DFT results

NbVB (I4/mmm), neutral interstitial N atom (Nᵢ), simulation box of 30 atoms by r²SCAN => maximum host-atom displacement 0.445 angstrom